Simulation summary

Crystal & Symmetry & Theory & Mean electron effective mass [m_e] \\
\hline
Ba$_4$HF$_{24}$P$_3$ & P$\bar{1}$ & DFT (r2SCAN) & 0.64 \\
ZnMgSeS & P3m1 & DFT (r2SCAN) & 0.21 \\
AgIn3Te4 & P-4m2 & r2SCAN+rVV10 & 0.22 \\
Nb$_2$CrCa$_2$O$_8$ & P$\bar{1}$ & r2SCAN+U & 7.00 \\
SnClF & Pnma & r2SCAN+rVV10 & 0.60 \\
V$_4$SnO$_{12}$ & C2 & DFT (r2SCAN) & 6.90 \\
Na8Bi2Te & Immm & r2SCAN+rVV10 & 0.09 \\
NaGeO$_5$As & C2/c & DFT (r2SCAN) & 0.38 \\
Mo$_2$GaInO$_8$ & P$\bar{3}$m1 & r2SCAN+U & 2.90 \\
Al$_2$AsP & I$\bar{4}$2d & DFT (r2SCAN) & 0.34 \\
Pa$_2$O$_5$ (diprotactinium pentoxide) & C2/c & DFT (r2SCAN) & 3.00 \\
Ti$_3$Mn$_3$Te$_2$O$_{16}$ & Cm & r2SCAN+U & 6.10 \\
C$_6$H$_{14}$O$_6$ & P2$_1$ & r2SCAN+rVV10 & 2.70 \\
Mg$_2$ScO$_6$P & C2/c & DFT (r2SCAN) & 27.00 \\
CaK$_2$Si$_4$O$_{10}$ & P$\bar{1}$ & DFT (r2SCAN) & 0.53 \\
Pr$_3$B$_2$O$_6$Cl$_3$ & P6$_3$/m & DFT (r2SCAN) & 5.10 \\
Sr$_2$ICl$_3$ & Amm2 & r2SCAN+rVV10 & 0.45 \\
AlGaSb$_2$ & R3m & r2SCAN+rVV10 & 0.07 \\
double perovskite WCoCa$_2$O$_6$ & - & r2SCAN+U & 7.30 \\
ZnBa$_2$Cl$_6$ & P2$_1$/c & r2SCAN+rVV10 & 0.77 \\
ZnKSF & P6$_3$mc & DFT (r2SCAN) & 0.30 \\
Ag$_2$GeO$_4$ & Fddd & DFT (r2SCAN) & 0.99 \\
C10H16Cl2N4 & C2/c & r2SCAN+rVV10 & 6.70 \\
AgPS & Pnma & DFT (r2SCAN) & 0.45 \\